Task: estimate the r²SCAN+rVV10 result for ScTaGa2As2 in F222.
Answer: DOS near EF (about ±0.4 eV) 0.389 states/eV per atom